Computed values

Sn2SSe3 (space group Cm) / r2SCAN0 / theoretical E_g (direct) 3.492 eV
Fe₆GaAl₅ (space group Cmmm), (001)-layered antiferromagnetic order / PBEsol / net magnetization 0.00 μ_B/atom
MnCrB₄ (space group P6/mmm) / HSE06 / net magnetization 0.90 μ_B/atom
Sr₂TiNbO₆ (space group Fm3̄m) / r²SCAN / formation energy -3.34 eV per atom
Zr₃ZnN₂ (space group P6₃/mmc) / PBEsol / V/N 14.5 A^3/atom
Ti10Mn8FeRu (space group I4/mmm) / PBEsol / cell length a 4.178 angstrom / c lattice constant 29.54 angstrom / D_calc 6.923 g/cm3 / average distance from each atom to its closest neighbor 2.551 angstrom
FeCo₂Al₃ (space group P4/mmm) / HISS / theoretical E_g 0.00 eV
V7Ag (space group I4/mmm) / SCAN+rVV10 / density of states within about 0.2 eV of the Fermi energy 1.002 states/eV per atom
PtVGeSi (space group P4mm) / PBEsol / elastic stiffness coefficient c33 271.8 GPa / elastic stiffness coefficient c44 90.37 GPa / ν_VRH 0.319 / aggregate compressional wave velocity V_P 5.137 km s⁻¹ / aggregate shear-wave velocity V_S 2.649 km s⁻¹ / elastic Debye temperature θ_D 364.2 K
C₆H₂Br₄ (space group P2₁/c) / PET-MAD-S 1.6+D3(BJ) (machine-learned potential) / formation energy -0.01 eV per atom
AgInSn (space group C2/m) / LDA / density of states within about 0.2 eV of the Fermi energy 0.462 states/eV per atom
Hf₄Mo₃ (space group R3̄m) / PBEsol (remark: without LO-TO splitting) / highest optical phonon frequency at Γ 180 cm^-1
PbInAsSe (space group R3m) / LDA (remark: doubtful: the gap is so narrow that the bands may be inverted) / directional harmonic mean hole mass ⟨1/m_h*⟩⁻¹ 0.474 m_0
AlWMo2Co12 (space group P-6m2) / PET-OMat-S (machine-learned potential) / minimum optical phonon frequency ω_min at the Γ point (imaginary modes negative) 105.5 cm^-1
Ti₂Pd₃NiGe₃ (space group Amm2) / r²SCAN / density of states within about 0.2 eV of the Fermi energy 0.859 states/eV per atom
NaHTe (space group P2₁/m) / DD-PBE0 / theoretical E_g (direct) 3.335 eV